polar orthorhombic HfO2 (#29), C_O center, 4-fold Hf-coordinated O site, mean distance 2.18 Å, total magnetic moment 0 μB for q = +2 and 1 μB for q = +1, metastable configuration for q = +1 by DD-r2SCAN (remark: it has rearranged away from the named sites; such values missed their lab check) => Franck–Condon shift dFC in charge state +2, from the geometry of charge state +1 1.23 eV, Huang–Rhys factor in charge state +2, starting from the geometry of charge state +1 42, ħω_eff, charge state q = +2, along the +2/+1 configuration coordinate 25 meV, Franck–Condon shift dFC in charge state +1, from the geometry of charge state +2 1.17 eV, Huang–Rhys factor in charge state +1, starting from the geometry of charge state +2 38, ħω_eff, charge state q = +1, along the +2/+1 configuration coordinate 26 meV